According to DFT (r2SCAN), helium in an interstitial position (He_i) in Pd9GaSn2 [I4mm] (remark: with the framework broken) has a binding energy of one added He atom of -3.18 eV. According to hybrid DFT (HSE06), KNaPrNbO5 [P4/nmm] (remark: 4f levels left out) has a calculated least direct gap of 4.81 eV and a calculated band gap with spin-orbit coupling of 4.81 eV. According to DFT (PBEsol), Zr3GaC (010) [Cmcm] has a work function of 3.93 eV. At the DFT (r2SCAN) level, Hf7Zr8OsO32 [P1] shows a shear modulus of 103 GPa and a Young's modulus of 262 GPa. According to DFT (r2SCAN), LuPdIn [P-62m] has a bulk modulus of 102 GPa. At the hybrid DFT (HSE06) level, double perovskite Sr2AlSbO6 shows a calculated band gap of 4.13 eV. At the r²SCANh level, AgGa2AsSe2 [I-4m2] shows a calculated band gap of 0.92 eV. At the r²SCAN+rVV10 level, SrMo6Te6 [P-6] shows a shear modulus of 27 GPa and a Young's modulus of 68 GPa.